1. Zn7AuPt2(11-20) surface [#156], slab thickness = 4.3 Å: hybrid DFT (HSE06) work function φ 4.19 eV
2. PtBaSi3 [#107], neutral vacant Pt site, 25-atom supercell, elemental reference states: r²SCAN+rVV10 (remark: doubtful: it includes the strain energy of another functional's geometry) ΔE_f 3.38 eV
3. Ni8Pt2Fe(100) surface [#12], slab thickness = 18.5 Å: MACE-MPA-0 (machine-learned potential) surface energy per unit area 2.30 J/m^2
4. Sn3TiSr(11-20) surface [#194], slab thickness = 10.4 Å: DFT (r2SCAN) electronic density of states near the Fermi level (within about 0.2 eV) 0.661 states/eV per atom